cubic boron nitride, vacancy–Mg defect pair (V_N–Mg_B), charge +1, spin 1/2, about C3v symmetry, nucleus: B with 4 N at 1.54 to 1.61 Å, 2.37 Å from the atom with the most spin, mean of 6 alike / DD-PBE0 on HSE06 geometries / isotropic ¹¹B hyperfine coupling constant 5.33 MHz / A_dip(¹¹B) (A∥ = A_iso + 2A_dip) 1.01 MHz / ¹¹B quadrupolar coupling constant CQ 0.80 MHz / Voronoi spin population of the atom 0.007 electrons